DFT-PBEsol gives H diffusing along the (11-22)[1-100] STGB of hcp Ru (remark: the same calculation in r2SCAN missed its lab check) a ΔE_seg (reference: most stable solute site in bulk Ru, negative = segregation favored) of -0.13 eV.